At the PBE+rVV10L level, Fe₇Co₄Ni₃ (No. 123) shows a density of states within about 0.4 eV of the Fermi level of 0.958 states/eV per atom, a spin polarisation near the Fermi level of -63.51 % and a largest spin moment on one atom of 2.769 μB.
According to vdW-DF-cx, Mn_{Al} (site 2 of 2) in BiRuAl₂O₆ (No. 146) (12.5% Mn substitution) (remark: doubtful) has a density of states within about 0.4 eV of the Fermi level of 0.344 states/eV per atom and a spin polarisation near the Fermi level of -49.24 %.
According to PBEsol, PbGeCSi (No. 160) has a density of states within about 0.4 eV of the Fermi level of 0.096 states/eV per atom.
At the LDA (VWN) level, Ta3CN2 (R32) shows a density of states within about 0.4 eV of the Fermi level of 0.421 states/eV per atom.
At the PBEsol level, Cᵢ⁰ in YNbSi₄ (No. 38) (30-atom supercell) shows a density of states within about 0.4 eV of the Fermi level of 0.373 states/eV per atom.
According to PBEsol, 1T-NiTe₂ has a density of states within about 0.4 eV of the Fermi level of 0.520 states/eV per atom.
According to PBEsol, C substituting for N (next to 3 In and 3 Ti) in Ti2InN3 (P-3m1) (1 in 12) has a density of states within about 0.4 eV of the Fermi level of 0.281 states/eV per atom.
At the PBEsol level, Mn₃Co₃Sn₂ (No. 38) shows a density of states within about 0.4 eV of the Fermi level of 1.134 states/eV per atom, a spin polarisation near the Fermi level of -31.02 % and a largest spin moment on one atom of 2.522 μB.
At the RPBE level, RuWO₅ (No. 51) shows a density of states within about 0.4 eV of the Fermi level of 0.199 states/eV per atom.
At the optB88-vdW level, Bi_{Te} (next to 3 Re) in ReMoS₂Te₂ (No. 156) (1/8 substitution) shows a density of states within about 0.4 eV of the Fermi level of 0.321 states/eV per atom.
At the LDA level, PbNbO₃ (No. 221) shows a density of states within about 0.4 eV of the Fermi level of 0.393 states/eV per atom.
At the r2SCAN level, BaHg (No. 221) shows a density of states within about 0.4 eV of the Fermi level of 0.758 states/eV per atom.
At the WC level, Nb_{W} in WIrO₄ (No. 113) (25% Nb substitution) shows a density of states within about 0.4 eV of the Fermi level of 0.410 states/eV per atom.
According to rSCAN, HfTa₂ZrSi₄ (No. 25) (+2% in-plane biaxial strain, (001)-oriented (hexagonal parent {10-10})) has a density of states within about 0.4 eV of the Fermi level of 0.404 states/eV per atom.
At the AM05 level, C15 SrPd₂ shows a density of states within about 0.4 eV of the Fermi level of 0.465 states/eV per atom.
At the vdW-DF level, fcc Sc shows a density of states within about 0.4 eV of the Fermi level of 1.914 states/eV per atom.
At the r2SCAN level, a neutral Pt vacancy in RhPt (R-3m) (32-atom cell) shows a density of states within about 0.4 eV of the Fermi level of 1.475 states/eV per atom.
According to PBE+D3, Cu₃Al (No. 59) has a density of states within about 0.4 eV of the Fermi level of 0.301 states/eV per atom.
At the PBEsol level, Sr₅Al₉ (No. 166) shows a density of states within about 0.4 eV of the Fermi level of 0.461 states/eV per atom.
According to PBEsol, EuZn2P2 (P-3m1) (remark: doubtful) has a density of states within about 0.4 eV of the Fermi level of 0.539 states/eV per atom and a spin polarisation near the Fermi level of 75.25 %.
According to PBEsol, Se_{N} (next to 6 W) in W₂MoN₃ (No. 187) (1-in-12 doping, with +2% equibiaxial strain parallel to (0001)) has a density of states within about 0.4 eV of the Fermi level of 0.509 states/eV per atom.
According to PBEsol, VPt3 (Pm-3m) has a density of states within about 0.4 eV of the Fermi level of 1.060 states/eV per atom, a spin polarisation near the Fermi level of 67.88 % and a largest spin moment on one atom of 1.428 μB. Experiment gives VPt3 (phase not stated) an ordered moment of 1 μB (for V, 1.7 K, atomically ordered).
According to PBEsol, Ta_{Mo} (next to 8 Mo) in WMo₃ (No. 65) (16.7% Ta substitution) has a density of states within about 0.4 eV of the Fermi level of 0.516 states/eV per atom.
According to BLYP, Cu_{Ru} in C15 LaRu₂ (1/16 substitution) has a density of states within about 0.4 eV of the Fermi level of 1.269 states/eV per atom.
According to LDA, P_{S} in a sheet of Nb₂CS₂ (25% P substitution) has a density of states within about 0.4 eV of the Fermi level of 0.360 states/eV per atom.
According to PBE, SrCa₂Cu₃O₆ (No. 10) has a density of states within about 0.4 eV of the Fermi level of 0.199 states/eV per atom.
At the LDA level, Pb_{Ag} (next to 1 Ag and 6 In) in Ag₃In₄Sb (No. 6) (8.33% Pb substitution) shows a density of states within about 0.4 eV of the Fermi level of 0.362 states/eV per atom.
At the PBE level, a neutral Si vacancy (site 3 of 4) in HfTiSi4 (Amm2) (30-atom cell) shows a density of states within about 0.4 eV of the Fermi level of 0.301 states/eV per atom.
At the AM05 level, Ge_{Rh}⁰ in B31 RhGe (32-atom supercell) shows a density of states within about 0.4 eV of the Fermi level of 0.352 states/eV per atom.
At the r2SCAN level, Bi_{Hf} in HfZrTiN₃ (No. 156) (1/4 substitution) shows a density of states within about 0.4 eV of the Fermi level of 0.325 states/eV per atom.
At the revTPSS level, Cᵢ⁰ in TaWMoN₃ (No. 146) (24-atom supercell) shows a density of states within about 0.4 eV of the Fermi level of 0.402 states/eV per atom.
At the PBEsol level, Al_{Ni}⁰ in NiCuAl (No. 156) (27-atom supercell) shows a density of states within about 0.4 eV of the Fermi level of 0.535 states/eV per atom.